SeCl4 [I4_1/amd] by LDA => TD-DFT reflectivity R at λ = 58.4 nm 5.5 %, TD-DFT reflectivity R at λ = 30.4 nm 0.19 %, absorption length at 58.4 nm (TDDFT) 13.6 nm, absorption length at 30.4 nm (TDDFT) 415.4 nm, 1/e absorption depth at 30.4 nm normalised to that at 58.4 nm 30.6
Mo2B7 [P-3m1] by r2SCAN => TD-DFT reflectivity R at λ = 58.4 nm 40.0 %, TD-DFT reflectivity R at λ = 30.4 nm 1.01 %, absorption length at 58.4 nm (TDDFT) 7.0 nm, absorption length at 30.4 nm (TDDFT) 15.4 nm
AlLi3Cl6 [R3] by LDA => TD-DFT reflectivity R at λ = 58.4 nm 5.0 %, TD-DFT reflectivity R at λ = 30.4 nm 0.17 %, absorption length at 58.4 nm (TDDFT) 15.8 nm, absorption length at 30.4 nm (TDDFT) 561.5 nm, 1/e absorption depth at 30.4 nm normalised to that at 58.4 nm 35.4
Re5W2SiB2 [P4/mbm] by r2SCAN => TD-DFT reflectivity R at λ = 58.4 nm 43.9 %, TD-DFT reflectivity R at λ = 30.4 nm 0.31 %, absorption length at 58.4 nm (TDDFT) 4.9 nm, absorption length at 30.4 nm (TDDFT) 28.1 nm
YPt2B2C [I4/mmm] by LDA => TD-DFT reflectivity R at λ = 58.4 nm 11.9 %, TD-DFT reflectivity R at λ = 30.4 nm 2.52 %, absorption length at 58.4 nm (TDDFT) 8.5 nm, absorption length at 30.4 nm (TDDFT) 12.6 nm
AlRbCs2Cl6 [Fm-3m] by LDA => TD-DFT reflectivity R at λ = 58.4 nm 6.1 %, TD-DFT reflectivity R at λ = 30.4 nm 0.37 %, absorption length at 58.4 nm (TDDFT) 12.9 nm, absorption length at 30.4 nm (TDDFT) 147.0 nm, 1/e absorption depth at 30.4 nm normalised to that at 58.4 nm 11.4
W3Re2B4C3 [P3m1] by r2SCAN => TD-DFT reflectivity R at λ = 58.4 nm 43.8 %, TD-DFT reflectivity R at λ = 30.4 nm 0.54 %, absorption length at 58.4 nm (TDDFT) 5.0 nm, absorption length at 30.4 nm (TDDFT) 26.0 nm
TcOs3Pt2Be2 [P4mm] by r2SCAN => TD-DFT reflectivity R at λ = 58.4 nm 32.2 %, TD-DFT reflectivity R at λ = 30.4 nm 1.25 %, absorption length at 58.4 nm (TDDFT) 4.4 nm, absorption length at 30.4 nm (TDDFT) 16.7 nm